- 2H-MoTe2 (P63/mmc) with 12.5% of the Mo atoms replaced by Re (1.6×10²¹ cm⁻³), bulk layered crystal, periodic array of neutral dopants, at the undoped r2SCAN+rVV10 lattice, site symmetry mm2: r2SCAN+rVV10 (remark: not checked against measurements; another form is close in energy, and other methods may prefer it) interatomic distance from Re averaged over its first nearest neighbors (1NN) 2.700 Å, minimum nearest-neighbour distance of Re 2.662 Å, longest Re nearest-neighbor bond length 2.719 Å, magnitude of the Re off-centring from the lattice site 0.23 Å, total magnetic moment per dopant 0.99 μB, average first-nearest-neighbor (1NN) distance at the host site prior to substitution 2.722 Å